Computed values

With rev-vdW-DF2, we obtain for the reaction BH2OCH(CH2N(CH3)2)(CH3)* → BHOCH(CH2N(CH3)2)(CH3)* + H* on Cu(111) a B-H distance in the transition state (breaking bond) of 1.78 Å, a magnitude of the transition state's imaginary frequency (rigid slab) of 531 cm-1, a net Bader charge on the adsorbate in the transition state of -0.27 e and a zero-point correction to the forward barrier of -0.10 eV.
Calculations on the elementary step BHCl2* + * → BCl2* + H* on Mo(111) with rev-vdW-DF2 (remark: further bonds break past the saddle) yield a B-H distance in the transition state (breaking bond) of 1.92 Å, a magnitude of the transition state's imaginary frequency (rigid slab) of 173 cm-1, a net Bader charge on the adsorbate in the transition state of -1.01 e and a zero-point correction to the forward barrier of -0.10 eV.